Simulation summary

crystal, space group, case, theory, remark, formation energy [eV]
orthorhombic TaNbAs₂, "Imm2, no. 44", "Ta_Nb× center, in-plane biaxial strain of -2.4%, (001)-oriented ({001} in the tetragonal setting), supercell size 36 atoms, elemental reference states", revTPSS, doubtful: it includes the strain energy of another functional's geometry, 0.26
NiAgAl3, P3m1, "neutral Ag vacancy, 45-atom cell, from the pure elements", r²SCAN+rVV10, -, 0.57
cubic ZrNi₄Cu, "F-43m, no. 216", "Ni_Cu× center, 24-atom supercell, elemental reference states", r²SCAN, -, 0.25
TiCrN, P4/nmm, "neutral Ti-on-Cr antisite, 24-atom cell, from the pure elements", r²SCAN, -, -0.26
monoclinic In₅AlAs₃Sb₃, "Pm, no. 6", "V_In× center (site 1 of 5), 24-atom supercell, elemental reference states", r²SCAN+D3(BJ)-ATM, doubtful, 2.91
orthorhombic Al₆AsSb₅, "Pmm2, no. 25", "V_Sb× center (site 2 of 3), 48-atom supercell, elemental reference states", GGA-PBEsol, doubtful, 3.20
monoclinic SnSi₁₅, "Cm, no. 8", "V_Si× center (site 11 of 15), 48-atom host supercell, Sn-rich regime", r²SCAN, -, 1.71
Y2RhCoC, P4/mmm, "neutral Rh-on-Co antisite, 30-atom cell, from the pure elements", GGA-PBEsol, -, -0.03